{"formula": "beta-Si3N4", "sg": "P63/m", "case": "Hf on Si's site next to a vacancy of N, charge -1, on the N site with 3 Si at 1.73 Å, atom: Si with 3 N at 1.78 to 1.81 Å, 1.7 Å from the defect", "xc": "DFT (r2SCAN)", "remark": "the vacancy's electrons may be shared out unevenly", "Bader charge of Si (ground state) [e]": 1.88, "change in the Bader charge of Si (from the perfect crystal) [e]": -1.20}